{"compound": "Ga5AsSe4", "space_group": "Immm", "method": "MACE-MPA-0 (machine-learned potential)", "bulk modulus [GPa]": 57}
{"compound": "V3Pd7", "space_group": "C2/m", "system": "spins ferromagnetic", "method": "LDA", "theoretical electronic band gap [eV]": 0.00}